Simulation summary

orthorhombic yttrium orthoscandate (space group Pnma) (uniaxial [001] strain of -2%) was studied in DFT-r2SCAN, where its longest Sc bond length in the first coordination shell equals 2.137 Å and its mean transverse strain ε_trans equals 0.622 %.

Within DFT-r2SCAN, Sc4SnSe3 (space group Cmmm) is found to have a longest Sc bond length in the first coordination shell of 2.827 Å.

Within DFT-r2SCAN, GeSc2S2Te2 (space group Imm2) (-0.75% uniaxial strain along [010]) is found to have a longest Sc bond length in the first coordination shell of 2.978 Å and a mean transverse strain ε_trans of 0.084 %.

monoclinic InScY6N8 (space group P2/m) (biaxially strained by -1.5% in the (100) plane) was studied in DFT-r2SCAN, where its longest Sc bond length in the first coordination shell equals 2.381 Å and its perpendicular strain ε_⊥ along the (100) normal equals 0.990 %.

monoclinic ordered Sc2S0.5Se2.5 (space group C2/m) (uniaxial [100] strain of +0.8%) was studied in DFT-r2SCAN, where its longest Sc bond length in the first coordination shell equals 2.809 Å and its mean transverse strain ε_trans equals -0.203 %.

orthorhombic InScYN3 (space group Imm2) (uniaxial [001] strain of +0.75%) was studied in DFT-PBEsol, where its longest Sc bond length in the first coordination shell equals 2.341 Å and its mean transverse strain ε_trans equals -0.174 %.

Within DFT-HSE06, orthorhombic discandium trisulfide (space group Fddd) (at a pressure of 1 GPa) is found to have a longest Sc bond length in the first coordination shell of 2.596 Å and a volume strain ε_V of -1.591 %.

monoclinic ordered Ga0.4Sc0.6N (space group C2/m) (biaxially strained by +2% in the (010) plane) was studied in DFT-r2SCAN, where its longest Sc bond length in the first coordination shell equals 2.309 Å and its perpendicular strain ε_⊥ along the (010) normal equals -1.483 %.

tetragonal Zn5RuSc (space group P4/mmm) (ε_biax = +2.4% in the (001) plane, all other strains zero) was studied in DFT-r2SCAN (remark: doubtful), where its longest Sc bond length in the first coordination shell equals 3.142 Å.

Within DFT-r2SCAN, monoclinic Co3Sc6AsP2 (space group C2) (at a pressure of 2.5 GPa) is found to have a longest Sc bond length in the first coordination shell of 2.830 Å and a volume strain ε_V of -2.095 %.

Within DFT-r2SCAN, Sc3Se2S2 (space group C2/m) (+1% uniaxial strain along [010]) is found to have a longest Sc bond length in the first coordination shell of 2.794 Å and a mean transverse strain ε_trans of -0.259 %.

orthorhombic In6Rh4Sc3Zr3 (space group Amm2) was studied in DFT-r2SCAN, where its longest Sc bond length in the first coordination shell equals 3.333 Å.

orthorhombic Co5IrSc6 (space group Cmmm) (uniaxial [001] strain of +1.5%) was studied in DFT-PBEsol, where its longest Sc bond length in the first coordination shell equals 3.202 Å and its mean transverse strain ε_trans equals -0.507 %.

Sc2Te3 (space group Fddd) was studied in DFT-HSE06, where its longest Sc bond length in the first coordination shell equals 2.954 Å.

Within DFT-r2SCAN, orthorhombic NiSc3 (space group Cmcm) is found to have a longest Sc bond length in the first coordination shell of 2.625 Å.

Within DFT-r2SCAN, orthorhombic Sc3S (space group Cmcm) (uniaxial [010] strain of -3%) is found to have a longest Sc bond length in the first coordination shell of 2.810 Å and a mean transverse strain ε_trans of 0.673 %.